{"formula": "KBa8Ag7Te8F8", "sg": "No. 119", "xc": "r2SCAN+rVV10", "crystal density [g/cm³]": 6.28, "energy relative to competing phases [meV/atom]": 33, "atomisation energy per atom [eV/atom]": 4.33}
{"formula": "Zr2Ga3", "sg": "Fdd2", "case": "(101) surface", "xc": "r²SCAN", "surface energy σ [J/m²]": 1.7}
{"formula": "Zn2TeS", "sg": "No. 8", "xc": "DD-r2SCANH with spin-orbit coupling", "theoretical band-gap energy [eV]": 2.4, "measured": "ZnS0.5Te0.5 (alloy): band gap = 2.36 eV"}
{"formula": "MgCdSe2", "sg": "No. 115", "xc": "r2SCAN+rVV10", "E_form [eV/atom]": -1.1}